First-principles data

| compound | space group | theory | result |
|---|---|---|---|
| monoclinic Mg₂Si₂AsP₃ | C2 | r²SCAN | CBM effective mass 0.36 m0 |
| tetragonal V₅TcSi₂ | P4̄m2 | r²SCAN | unscreened free-electron (Drude) plasma energy 1.86 eV; first (lowest) plasmon energy 20.96 eV; opaque-surface solar absorptance α_sol 37 %; T_vis of a 10 nm film 13 %; spectral width of the indefinite-permittivity range 0.00 eV; average interband dielectric loss factor ε″ over the 800–2500 nm band 58 |
| monoclinic Ba₃CuTa₂O₉ | C2/m | r2SCAN+U | magnitude of the Cu spin magnetic moment with spin-orbit coupling 0.75 Bohr magnetons |
| rhombohedral RbBaCl₃ | R3c | r2SCAN+rVV10 | Rb 4p orbital occupancy per atom 6.0; occupied Rb 4p band centre relative to the VBM -8.04 eV; Ba 5p orbital occupancy per atom 6.0; occupied Ba 5p band centre relative to the VBM -9.96 eV; Cl 3p orbital occupancy per atom 5.8; occupied Cl 3p band centre relative to the VBM -0.44 eV |
| monoclinic Ca₂NbN₃ | C2/c | r²SCAN | mh* at 7° from [101̄] 0.32 m0; mh* at 26° from [101] 1.2 m0; hole effective mass along b 1.3 m0 |
| monoclinic Ce₂VWN₆ | P2₁/c | r²SCAN | formation enthalpy -1.26 eV atom⁻¹ |
| orthorhombic Ca₂Pd₂Si | Fdd2 | r²SCAN | calculated band gap Eg 0.00 eV |
| tetragonal Na₂AgAsSe₄ | I4̄ | r2SCAN+rVV10 | Ag-site Vzz 12.8 ×10²¹ V/m²; asymmetry parameter η of the Ag EFG tensor 0.00; As-site Vzz 0.98 ×10²¹ V/m²; asymmetry parameter η of the As EFG tensor 0.00; magnitude of CQ(As) 7.37 MHz; highest ν_NQR(As) 3.69 MHz |